Computed values

crystal & case & method & remark & common logarithm of the net per-site reaction rate in s⁻¹ at 150 °C, competition from other reactions ignored & common logarithm of the net per-site reaction rate in s⁻¹ at 250 °C, competition from other reactions ignored & common logarithm of the net per-site reaction rate in s⁻¹ at 350 °C, competition from other reactions ignored \\
\hline
amorphous SiO$_{2}$ with 4.1 OH per 100 Å² of surface & reaction O-H* + HfCp2Cl2 → O-Hf(C5H5)Cl2* + CpH (HfCp2Cl2 = dichlorobis(cyclopentadienyl)hafnium) at a full inhibitor layer of bis(dimethylamino)dimethylsilane (bound by SiMe2(NMe2)2 + H* → SiC4H12N* + C2H7N; 2.1 per nm²), less one molecule per cell,, A = 1.45 nm², P = 10 Pa & transition-state theory on HSE06-D3(BJ)//r2SCAN+rVV10 & not checked against measurements; one patch of a glass that a learned potential made; the reference layer relaxed to a lower form; the slab has a lower form; with estimated vibrations & -8.6 & -7.3 & -6.3 \\